DFT results

compound & case & functional & remark & result \\
\hline
Mo on Si's site in a stack of amorphous SiO2 between Mo(110) electrodes with 1.8 more O per nm² & 2.4 Å from the electrode's outer plane at interface 1, at a site bonded to 4 O, 8.9×10¹³ per cm² & LAK & one site in one model; includes another atom's leaving its site; includes a wider rearrangement of the stack; not checked against measurements & formation energy at the electrode's Fermi level (against bcc Mo and Si) 1.80 eV \\
H interstitial in a TiN(001)/monoclinic HfO₂(010)/TiN(001) stack & 4.2 Å from the electrode's outer plane at interface 1, in the monoclinic HfO2, 9.4×10¹³ per cm² & r2SCAN & one site in one model; includes another atom's leaving its site; includes a wider rearrangement of the stack; only one void was searched; not checked against measurements & formation energy at the electrode's Fermi level (against H2 molecules) -2.10 eV \\
Ru vacancy in a stack of amorphous HfO2 between Ru(0001) electrodes & 4.2 Å inside the electrode from interface 1, at a site bonded to 12 Ru, 10.5×10¹³ per cm² & r2SCAN & one site in one model; not checked against measurements & formation energy at the electrode's Fermi level (against hcp Ru) 2.68 eV \\
an O vacancy in a stack of monoclinic HfO2(010) between Mo(110) electrodes with 5.6 more O per nm² & 6.9 Å from the electrode's outer plane at interface 2, in the monoclinic HfO2, at a site bonded to 4 Hf, 9.4×10¹³ per cm² & HSE06 & one site in one model; not checked against measurements & formation energy at the electrode's Fermi level (against O2 molecules) 6.46 eV; scavenging energy to move this site's O into the electrode (negative if favourable) (between the electrode's inner atoms) 5.96 eV; energy to move this site's O to the nearer interface (negative if favourable) 2.70 eV \\
oxygen on nitrogen's site in a stack of monoclinic ZrO₂(010) sandwiched between TiN(001) electrodes & in the electrode's outer plane at interface 1, at a site bonded to 5 Ti, 9.2×10¹³ per cm² & HSE06 & one site in one model; not checked against measurements & formation energy at the electrode's Fermi level (against O2 molecules and N2 molecules) -2.15 eV \\
Al_Ti defect in an MIM stack of orthorhombic Hf₀.₅Zr₀.₅O₂ between TiN(111) electrodes with an excess of 5.6 O/nm² & in the electrode's outer plane at interface 1, at a site bonded to 3 N + 3 O, 6.3×10¹³ per cm² & r2SCAN & one site in one model; not checked against measurements & formation energy at the electrode's Fermi level (against fcc Al and hcp Ti) 1.30 eV \\
interstitial O in a stack of amorphous HfO2 between W(110) electrodes & 3.4 Å inside the electrode from interface 1, 8.8×10¹³ per cm² & HSE06 & one site in one model; includes a wider rearrangement of the stack; not checked against measurements & formation energy at the electrode's Fermi level (against O2 molecules) 0.52 eV \\
C vacancy in a stack of amorphous HfO2 between Ti3AlC(001) electrodes & 2.0 Å inside the electrode from interface 1, at a site bonded to 6 Ti, 7.2×10¹³ per cm² & LAK & one site in one model; far spins add noise; not checked against measurements & formation energy at the electrode's Fermi level (against graphite) 2.15 eV \\
an O vacancy in a stack of amorphous HfO2 between TaN(001) electrodes with 4.8 more O per nm² & 2.0 Å from the electrode's outer plane at interface 1, at a site bonded to 2 Hf + 1 Ta, 8.0×10¹³ per cm² & LAK & one site in one model; includes another atom's leaving its site; only metastable here; not checked against measurements & formation energy at the electrode's Fermi level (against O2 molecules) 4.35 eV; scavenging energy to move this site's O into the electrode (negative if favourable) (in a vacancy of N that the electrode already has) 2.71 eV; energy to move this site's O to the nearer interface (negative if favourable) 0.97 eV \\
O on N's site in a stack of amorphous Al₂O₃ between TiN(001) electrodes & 4.2 Å inside the electrode from interface 1, at a site bonded to 6 Ti, 8.6×10¹³ per cm² & PBEsol & one site in one model; not checked against measurements & formation energy at the electrode's Fermi level (against O2 molecules and N2 molecules) -1.59 eV \\
La in place of Si in the a-SiO₂ stack between TaN(001) electrodes, with an added 4.0 O/nm² & 3.7 Å from the electrode's outer plane at interface 1, in the amorphous SiO2, at a site bonded to 4 O, 8.0×10¹³ per cm² & LAK & one site in one model; includes another atom's leaving its site; not checked against measurements & formation energy at the electrode's Fermi level (against double hcp La and Si) -3.24 eV \\
F substituting for O in a Pt(111)/monoclinic HfO₂(010)/Pt(111) stack & 2.4 Å from the electrode's outer plane at interface 1, at a site bonded to 2 Hf + 1 Pt, 9.4×10¹³ per cm² & LAK & one site in one model; run without spin; not checked against measurements & formation energy at the electrode's Fermi level (against F2 molecules and O2 molecules) -1.29 eV \\
O-site F in an o-phase Hf₀.₅Zr₀.₅O₂ capacitor with W(001) top and bottom electrodes & 9.0 Å from the electrode's outer plane at interface 2, in the orthorhombic Hf0.5Zr0.5O2, at a site bonded to 1 Hf + 2 Zr, 7.5×10¹³ per cm² & LAK & one site in one model; not checked against measurements & formation energy at the electrode's Fermi level (against F2 molecules and O2 molecules) 0.15 eV \\
Mg_Al in the Mo(110)/a-Al₂O₃/Mo(110) stack with 6.2 excess O per nm² & 2.5 Å from the electrode's outer plane at interface 1, at a site bonded to 5 O, 8.9×10¹³ per cm² & HSE06 & one site in one model; a hybrid's energy for a metal is a doubtful reference; not checked against measurements & formation energy at the electrode's Fermi level (against hcp Mg and fcc Al) 0.50 eV \\
Si in place of Al in the a-Al₂O₃ stack between TaN(001) electrodes, with an added 4.8 O/nm² & 2.9 Å from the electrode's outer plane at interface 1, at a site bonded to 4 O, 8.0×10¹³ per cm² & HSE06 & one site in one model; includes a wider rearrangement of the stack; a hybrid's energy for a metal is a doubtful reference; not checked against measurements & formation energy at the electrode's Fermi level (against Si and fcc Al) 1.40 eV \\